{"compound": "free-standing (111) slab of nonpolar orthorhombic (Pbcn) ZrO2 with 5 cation layers", "system": "hkl in the 5.0 × 5.6 × 5.2 Å cell setting, 1 HF/48 Å² adsorbed on each face", "method": "r²SCAN+rVV10", "remark": "not checked against measurements; the Pbcn crystal isn't quite a minimum; it may have no barrier to the lower form; only metastable", "average bond distance in metal layer 1 counting inward from the surface (mean of top and bottom) [Å]": 2.069, "average bond distance in metal layer 2 counting inward from the surface (mean of top and bottom) [Å]": 2.097, "average bond distance in metal layer 3 counting inward from the surface (mean of top and bottom) [Å]": 2.096}
{"compound": "freestanding Hf0.5Zr0.5O2 membrane with (011) faces and 7 cation layers, derived from the polar oIII polymorph (Pca2_1)", "system": "P ∥ c, alternating Hf/Zr planes, unpassivated", "method": "r²SCAN+rVV10", "remark": "not checked against measurements; it may have no barrier to the lower form; only metastable", "mean metal–ligand bond distance ⟨d⟩ in metal layer 1 numbered from the positive polar face [Å]": 2.077, "mean metal–ligand bond distance ⟨d⟩ in metal layer 2 numbered from the positive polar face [Å]": 2.144, "mean metal–ligand bond distance ⟨d⟩ in metal layer 3 numbered from the positive polar face [Å]": 2.112, "mean metal–ligand bond distance ⟨d⟩ in metal layer 4 numbered from the positive polar face [Å]": 2.127, "mean metal–ligand bond distance ⟨d⟩ in metal layer 5 numbered from the positive polar face [Å]": 2.124, "mean metal–ligand bond distance ⟨d⟩ in metal layer 6 numbered from the positive polar face [Å]": 2.135}
{"compound": "free-standing HfO2 slab (parent phase: monoclinic P21/c, orientation: (111), cation layers: 5)", "system": "O → 2 F substitution, 1 per 49 Å² on each side", "method": "r²SCAN+rVV10", "remark": "not checked against measurements", "average bond distance in metal layer 1 counting inward from the surface (mean of top and bottom) [Å]": 2.099, "average bond distance in metal layer 2 counting inward from the surface (mean of top and bottom) [Å]": 2.125, "average bond distance in metal layer 3 counting inward from the surface (mean of top and bottom) [Å]": 2.124}
{"compound": "a free-standing (100) film of 7 cation layers cut from body-centred tetragonal (P42/mnm) GaN", "system": "indexed on a 5.5 × 5.5 × 3.2 Å cell, bare", "method": "r²SCAN+rVV10", "remark": "not checked against measurements", "average bond distance in metal layer 1 counting inward from the surface (mean of top and bottom) [Å]": 1.896, "average bond distance in metal layer 2 counting inward from the surface (mean of top and bottom) [Å]": 1.941, "average bond distance in metal layer 3 counting inward from the surface (mean of top and bottom) [Å]": 1.944, "average bond distance in metal layer 4 counting inward from the surface (mean of top and bottom) [Å]": 1.945}
{"compound": "a free-standing (100) film of 3 cation layers cut from body-centred tetragonal (P42/mnm) ZnO", "system": "indexed on a 5.5 × 5.5 × 3.3 Å cell, bare", "method": "r²SCAN+rVV10", "remark": "not checked against measurements", "average bond distance in metal layer 1 counting inward from the surface (mean of top and bottom) [Å]": 1.914, "average bond distance in metal layer 2 counting inward from the surface (mean of top and bottom) [Å]": 1.952}
{"compound": "free-standing rock-salt (Fm-3m) MgO(100) slab with 8 cation layers", "system": "relaxed in-plane lattice parameters, as-cut surface areas, clean surfaces", "method": "r²SCAN+rVV10", "remark": "not checked against measurements", "average bond distance in metal layer 1 counting inward from the surface (mean of top and bottom) [Å]": 2.076, "average bond distance in metal layer 2 counting inward from the surface (mean of top and bottom) [Å]": 2.086, "average bond distance in metal layer 3 counting inward from the surface (mean of top and bottom) [Å]": 2.082, "average bond distance in metal layer 4 counting inward from the surface (mean of top and bottom) [Å]": 2.082}
{"compound": "free-standing α-Al2O3(10-10) slab (corundum, R-3c) with 12 cation layers", "system": "hkl in the 4.8 × 4.8 × 13.0 Å cell setting, 2 NH3/62 Å² adsorbed on each face", "method": "r²SCAN+rVV10", "remark": "not checked against measurements", "average bond distance in metal layer 1 counting inward from the surface (mean of top and bottom) [Å]": 1.855, "average bond distance in metal layer 2 counting inward from the surface (mean of top and bottom) [Å]": 1.893, "average bond distance in metal layer 3 counting inward from the surface (mean of top and bottom) [Å]": 1.893, "average bond distance in metal layer 4 counting inward from the surface (mean of top and bottom) [Å]": 1.900, "average bond distance in metal layer 5 counting inward from the surface (mean of top and bottom) [Å]": 1.899, "average bond distance in metal layer 6 counting inward from the surface (mean of top and bottom) [Å]": 1.898}
{"compound": "free-standing brookite TiO2 nanosheet with (001) faces and 6 cation layers", "system": "1 O removed from each face of the 50 Å² slab cell with 2 F added for each one, indexed using cell edges of 9.2, 5.4 and 5.1 Å", "method": "r²SCAN+rVV10", "remark": "not checked against measurements", "average bond distance in metal layer 1 counting inward from the surface (mean of top and bottom) [Å]": 1.875, "average bond distance in metal layer 2 counting inward from the surface (mean of top and bottom) [Å]": 1.936, "average bond distance in metal layer 3 counting inward from the surface (mean of top and bottom) [Å]": 1.942}
{"compound": "wurtzite AlN (10-10) slab model (space group P63mc, 5 cation layers, no substrate)", "system": "bare surfaces", "method": "r²SCAN+rVV10", "remark": "not checked against measurements", "average bond distance in metal layer 1 counting inward from the surface (mean of top and bottom) [Å]": 1.824, "average bond distance in metal layer 2 counting inward from the surface (mean of top and bottom) [Å]": 1.877, "average bond distance in metal layer 3 counting inward from the surface (mean of top and bottom) [Å]": 1.888}